Simulation summary

Q: What does PET-MAD-S 1.6 (machine-learned potential) give for an Al-for-Zn substitution (14-fold site) in monoclinic Cu4SnZn8 (space group C2/m, no. 12) (1 in 16)?
A: The substitutional energy is -0.01 eV.

Q: What does r²SCAN+SOC give for a Cd-for-Ag substitution in cubic AgAl7 (space group Fm-3m, no. 225) (1 in 4)?
A: The substitutional energy is 0.45 eV.

Q: What does PET-MAD-S 1.6 (machine-learned potential) give for a P-for-S substitution in rhombohedral S3Ti2 (space group R-3, no. 148) (1 in 18)?
A: The substitutional energy is 1.41 eV.

Task: estimate the BLYP result for a Zn-for-Cu substitution in tetragonal BCuHg2Se4 (space group I-4, no. 82) (1 in 5) (remark: doubtful: it includes the strain energy of another functional's geometry).
Answer: substitutional energy -0.58 eV

Q: What does GGA-PBEsol give for Bi substituting for P (next to 6 Nb) in Ta3Nb5As3P5 (space group P1) (1 in 10)?
A: The substitutional energy is 3.76 eV.

Task: estimate the optPBE-vdW result for a Sc-for-vanadium substitution (site 1 of 3) in monoclinic S8V5 (space group C2/m, no. 12) (1 in 10) (remark: doubtful: it includes the strain energy of another functional's geometry).
Answer: substitutional energy -2.05 eV

Q: What does PBEsol+D3 give for a Ge-for-Si substitution in orthorhombic ordered Sn0.5Si0.5O2 (space group Cmmm, no. 65) (1 in 4) (remark: doubtful: it includes the strain energy of another functional's geometry)?
A: The substitutional energy is 2.97 eV.

Task: estimate the optB88-vdW result for Ga substituting for B in Mg2Ir5B2As (space group P4/mbm) (1 in 12) (remark: doubtful: it includes the strain energy of another functional's geometry).
Answer: substitutional energy 1.31 eV

Q: What does DFT-LDA give for a Cl-for-Te substitution in hexagonal ordered ScTe0.5Se0.5 (space group P6_3/mmc, no. 194) (1 in 8) (remark: doubtful: it includes the strain energy of another functional's geometry)?
A: The substitutional energy is 0.03 eV.

Task: estimate the DFT-LDA result for Ru substituting for Ta in beta-Li3TaO4 (space group C2/c) (1 in 4) (remark: doubtful: it includes the strain energy of another functional's geometry).
Answer: substitutional energy 7.61 eV

Task: estimate the MACE-MPA-0 (machine-learned potential) result for an Al-for-Cd substitution in stannite-type CdCu2SnTe4 (1 in 4).
Answer: substitutional energy 0.08 eV

Task: estimate the GGA-PBEsol result for Cl substituting for S (next to 3 Cr and 1 In) in CuInCr4S8 (space group F-43m) (1 in 16).
Answer: substitutional energy 0.38 eV

Q: What does GGA-PBEsol give for a Pd-for-Ru substitution in tetragonal La2Ni3RuSi4 (space group P-4m2, no. 115) (1 in 4)?
A: The substitutional energy is -0.12 eV.

Task: estimate the GGA-PBEsol result for Ga substituting for Si in Cu2FeSiSe4 (space group Fmm2) (1 in 4).
Answer: substitutional energy -0.42 eV

Task: estimate the DFT-LDA result for Ge substituting for Al in SrTiPt2Al (space group I-4m2) (1 in 5) (remark: doubtful: it includes the strain energy of another functional's geometry).
Answer: substitutional energy 0.30 eV

Q: What does HSE06 hybrid DFT give for a Mg-for-Nb substitution in M-GdNbO4 (1 in 4)?
A: The substitutional energy is 9.13 eV.